At the Boltzmann equation in r2SCAN+rVV10 level, Hf1 O6 Te2 (space group #148) shows a mean relative spectral width of the phonon modes at 300 K from Boltzmann transport theory at the r²SCAN level of 21.90 %.
At the Boltzmann equation in r2SCAN+rVV10 level, Mg1 Pb4 Se5 (space group #12) (temperature: 300) shows a mean relative spectral width of the phonon modes at 300 K from Boltzmann transport theory at the r²SCAN level of 8.42 %.
At the Boltzmann equation in r2SCAN level, Ge2 Mn1 O6 (space group #136) (temperature: 300, grain: 20) shows a mean relative spectral width of the phonon modes at 300 K from Boltzmann transport theory at the r²SCAN level of 0.82 % and an off-diagonal share of the lattice thermal conductivity at 300 K from r2SCAN Boltzmann transport of 1.45 %.
At the Boltzmann equation in r2SCAN+rVV10 level, cinnabar mercuric telluride (temperature: 300) shows a mean relative spectral width of the phonon modes at 300 K from Boltzmann transport theory at the r²SCAN level of 9.13 %.
According to Boltzmann equation in r2SCAN, CoSb3 (space group Im-3) has a mean relative spectral width of the phonon modes at 300 K from Boltzmann transport theory at the r²SCAN level of 0.40 %.
At the Boltzmann equation in r2SCAN level, manganese germanium nitride (MnGeN2) (space group #122) (temperature: 300) shows a mean relative spectral width of the phonon modes at 300 K from Boltzmann transport theory at the r²SCAN level of 0.65 % and an off-diagonal share of the lattice thermal conductivity at 300 K from r2SCAN Boltzmann transport of 0.40 %.
According to Boltzmann equation in r2SCAN, Be1 F6 Ge1 (space group #148) (temperature: 300) has a mean relative spectral width of the phonon modes at 300 K from Boltzmann transport theory at the r²SCAN level of 8.04 %.
According to Boltzmann equation in r2SCAN+rVV10, Cs2MgGeTe4 (space group C2/c) (temperature: 300) has a mean relative spectral width of the phonon modes at 300 K from Boltzmann transport theory at the r²SCAN level of 5.58 % and an off-diagonal share of the lattice thermal conductivity at 300 K from r2SCAN Boltzmann transport of 51.95 %.
At the Boltzmann equation in r2SCAN level, Ag2CuSbS4 (space group I-42m) (temperature: 300) shows a mean relative spectral width of the phonon modes at 300 K from Boltzmann transport theory at the r²SCAN level of 5.20 % and an off-diagonal share of the lattice thermal conductivity at 300 K from r2SCAN Boltzmann transport of 14.00 %.
According to Boltzmann equation in r2SCAN, CaPtSn2O6 (space group Cmmm) (temperature: 300) has a mean relative spectral width of the phonon modes at 300 K from Boltzmann transport theory at the r²SCAN level of 1.21 % and an off-diagonal share of the lattice thermal conductivity at 300 K from r2SCAN Boltzmann transport of 1.29 %.
According to Boltzmann equation in r2SCAN+rVV10, Au3 Ba2 Bi3 Sr4 (space group #139) (temperature: 300) has a mean relative spectral width of the phonon modes at 300 K from Boltzmann transport theory at the r²SCAN level of 11.38 %.
At the Boltzmann equation in r2SCAN+rVV10 level, Ge2 K3 Mg2 Na1 O8 (space group #29) (temperature: 300) shows a mean relative spectral width of the phonon modes at 300 K from Boltzmann transport theory at the r²SCAN level of 8.10 %.